Calculated properties

* ZrSn2O6 (P-31m): SevenNet-l3i5 (machine-learned potential) wavenumber of the lowest-lying optical phonon at the Brillouin zone centre (negative if imaginary) 95.96 cm^-1
* ZrGa2 (P6/mmm): HSE06 (remark: without LO-TO splitting) ω_max(Γ) 301 cm^-1
* fluorite TiO2: RPA@r²SCAN enthalpy of formation -2.94 eV per atom; vs observed: TiO2 (rutile, P42/mnm): formation enthalpy = -945 kJ/mol, or -3.26 eV/atom (298.15 K)
* LaY3Pd4O10 (Pm), (001) biaxial strain, ε = -2.4%: PBEsol cell volume per atom 12.3 Å³ per atom